Simulation summary

Within r²SCAN-D4//ωB97X-D3(BJ), the EI fragmentation SiCl(NH₃) + e⁻ → [NH₃]⁺ + SiCl + 2e⁻ (gas phase) (remark: not checked against measurements) is found to have a thermochemical threshold energy at 0 K of 10.89 eV.

the gas-phase dissociative electron attachment e⁻ + SiF3(NCO) → SiF3⁻ + NCO was studied in r²SCAN-D4//ωB97X-D3(BJ) (remark: not checked against measurements), where its thermochemical threshold energy at 0 K equals 3.12 eV.

the gas-phase dissociative electron attachment e⁻ + nHexNH2 → CH3CH2CH2CH2CH2CH2NH⁻ + H (parent molecule: hexylamine) was studied in CCSD(T)//ωB97X-D3(BJ) (remark: not checked against measurements), where its thermochemical threshold energy at 0 K equals 3.49 eV.

the gas-phase ion-pair formation e⁻ + GeMe(OMe) → GeMe⁺ + OCH3⁻ + e⁻ was studied in B2GP-PLYP-D3(BJ)//ωB97X-D3(BJ) (remark: not checked against measurements), where its thermochemical threshold energy at 0 K equals 9.38 eV.

Within B2GP-PLYP-D3(BJ)//ωB97X-D3(BJ), the gas-phase dissociative electron attachment e⁻ + Ge(SiMe3)Cl3 → Ge(SiMe3)Cl2 + Cl⁻ (remark: not checked against measurements) is found to have a thermochemical threshold energy at 0 K of 0.39 eV.

the gas-phase ion-pair formation e⁻ + Zn(OEt) → Zn⁺ + OEt⁻ + e⁻ was studied in r²SCAN-D4//ωB97X-D3(BJ) (remark: not checked against measurements), where its thermochemical threshold energy at 0 K equals 9.15 eV.

the gas-phase ion-pair formation e⁻ + BH2(NEtMe) → BH2⁻ + NEtMe⁺ (rearranged) + e⁻ was studied in r²SCAN-D4//ωB97X-D3(BJ) (remark: not checked against measurements; a ground state's spin is unsure), where its thermochemical threshold energy at 0 K equals 10.16 eV.

the gas-phase dissociative ionization e⁻ + Ru(CO)3 → Ru(CO)2⁺ + CO + 2 e⁻ was studied in CCSD(T)//ωB97X-D3(BJ) (remark: not checked against measurements; a large triples correction), where its thermochemical threshold energy at 0 K equals 9.20 eV.

I⁻ formation from gaseous HfI₃ by electron-induced ion-pair dissociation, leaving HfI₂⁺ was studied in CCSD(T)//ωB97X-D3(BJ) (remark: not checked against measurements), where its thermochemical threshold energy at 0 K equals 7.96 eV.

Within B2GP-PLYP-D3(BJ)//ωB97X-D3(BJ), the gas-phase dissociative electron attachment e⁻ + TiCl4(AsH3) → TiCl3(AsH3) + Cl⁻ (remark: not checked against measurements) is found to have a thermochemical threshold energy at 0 K of 0.01 eV.

Within r²SCAN-D4//ωB97X-D3(BJ), the EI fragmentation Rh(CO)(PH₃) + e⁻ → [CO]⁺ + Rh(PH₃) + 2e⁻ (gas phase) (remark: not checked against measurements) is found to have a thermochemical threshold energy at 0 K of 15.86 eV.

Within PBE0-D3(BJ)//ωB97X-D3(BJ), the gas-phase dipolar dissociation e⁻ + InH₃(AsH₃) → InH₃⁻ + AsH₃⁺ + e⁻ (remark: not checked against measurements) is found to have a thermochemical threshold energy at 0 K of 9.46 eV.

GaCl⁺ formation from gas-phase GaOCl (e⁻ + GaOCl → GaCl⁺ + O + 2e⁻) was studied in CCSD(T)//ωB97X-D3(BJ) (remark: not checked against measurements), where its thermochemical threshold energy at 0 K equals 13.10 eV.

Within ωB97M-V//ωB97X-D3(BJ), the dissociative attachment of a free electron to BH₂I (gas phase, products BH₂⁻ and I) (remark: not checked against measurements; a ground state's spin is unsure) is found to have a thermochemical threshold energy at 0 K of 3.40 eV.

Within ωB97M-V//ωB97X-D3(BJ), the gas-phase dissociative ionization e⁻ + SiCl3(OSiH3) → SiCl2(OSiH3) + Cl⁺ + 2 e⁻ (remark: not checked against measurements) is found to have a thermochemical threshold energy at 0 K of 17.88 eV.

Within B2GP-PLYP-D3(BJ)//ωB97X-D3(BJ), the gas-phase dissociative ionization e⁻ + Ir(MeCp) → Ir⁺ + MeCp + 2 e⁻ (remark: not checked against measurements; includes a large, rough spin-orbit shift; a ground state's spin is unsure) is found to have a thermochemical threshold energy at 0 K of 11.86 eV.

the gas-phase ion-pair formation e⁻ + BCl2(NMe3) → BCl2⁻ + NMe3⁺ + e⁻ was studied in B2GP-PLYP-D3(BJ)//ωB97X-D3(BJ) (remark: not checked against measurements), where its thermochemical threshold energy at 0 K equals 7.92 eV.

the gas-phase dissociative electron attachment e⁻ + Hf(OiPr)3 → Hf(OiPr)2⁻ + OiPr was studied in B2GP-PLYP-D3(BJ)//ωB97X-D3(BJ) (remark: not checked against measurements), where its thermochemical threshold energy at 0 K equals 4.89 eV.

O⁻ formation from gaseous PtOF by electron-induced ion-pair dissociation, leaving PtF⁺ was studied in ωB97M-V//ωB97X-D3(BJ) (remark: not checked against measurements; unsure, as CCSD(T) disagrees; a ground state's spin is unsure), where its thermochemical threshold energy at 0 K equals 12.49 eV.

the gas-phase dissociative electron attachment e⁻ + VO2 → VO + O⁻ was studied in B2GP-PLYP-D3(BJ)//ωB97X-D3(BJ) (remark: not checked against measurements), where its thermochemical threshold energy at 0 K equals 4.38 eV.

Within PBE0-D3(BJ)//ωB97X-D3(BJ), the gas-phase dissociative electron attachment e⁻ + Cu(NMe2) → Cu + NMe2⁻ (remark: not checked against measurements) is found to have a thermochemical threshold energy at 0 K of 1.30 eV.

the gas-phase ion-pair formation e⁻ + PtMe3 → PtMe2⁺ + CH3⁻ + e⁻ was studied in CCSD(T)//ωB97X-D3(BJ) (remark: not checked against measurements), where its thermochemical threshold energy at 0 K equals 9.60 eV.

the gas-phase ion-pair formation e⁻ + TaCl4(OEt) → TaCl3(OEt)⁺ + Cl⁻ + e⁻ was studied in ωB97M-V//ωB97X-D3(BJ) (remark: not checked against measurements), where its thermochemical threshold energy at 0 K equals 6.66 eV.

Within B2GP-PLYP-D3(BJ)//ωB97X-D3(BJ), the gas-phase dissociative ionization e⁻ + SrCl2 → SrCl⁺ + Cl + 2 e⁻ (remark: not checked against measurements) is found to have a thermochemical threshold energy at 0 K of 10.38 eV.